{"compound": "isolated Rh adatom on H-terminated Si(100)-(2×1) (one H per dimer atom)", "system": "including reactive configurations with the surface", "method": "r²SCAN+rVV10", "remark": "this method missed its lab check; an atom lies within the surface; it reacts with the surface, and a lower structure may well be missing", "single-atom adsorption strength relative to the gas-phase atom (higher = more strongly bound) [eV]": 4.77}